{"formula": "zinc(II) oxide", "sg": "No. 186", "case": "B4 phase, fixed isotropic pressure 8 GPa, tensile axis [0001], all other stresses relaxed, hydrostatic state as the reference for stress and strain", "xc": "r2SCAN", "shortest Zn-O distance (among the unstrained crystal's neighbours, at the highest stress) [Å]": 1.98, "longest Zn-O distance (among the unstrained crystal's neighbours, at the highest stress) [Å]": 2.19}